orthorhombic CsAlCl4 (cesium aluminum chloride) (Pnma), (100) face, 5.8 Å film by r²SCAN+rVV10 → E_vac − E_VBM 7.78 eV
HfSHBr, 2D sheet by HSE06 hybrid DFT (remark: doubtful) → E_vac − E_VBM 7.24 eV
θ-Al2O3 (C2/m), (001) surface, 10.9 Å film by r2SCAN meta-GGA → E_vac − E_VBM 6.85 eV
SrPdF6 (R-3m), (11-20) surface, 7.3 Å film by optB88-vdW → E_vac − E_VBM 8.71 eV